Calculated properties

## hafnia [Pca2₁, No. 29], v_O-Zr_Hf, charge -1, spin 1/2, on the O site with 4 Hf at a mean 2.18 Å, about C1 symmetry, nucleus: Hf with 6 O at 2.04 to 2.22 Å, 3.36 Å from the atom with the most spin
PBEsol on HSE06 geometries results
remark: hardly checked against measurements for such a metal; the electron may be partly the host's own; the orbital term is left out, and may be large; the isotropic part lacks core polarization
isotropic hyperfine coupling constant of ¹⁷⁷Hf: 46.7 MHz
¹⁷⁷Hf anisotropic hyperfine parameter b (A∥ = a + 2b): 4.63 MHz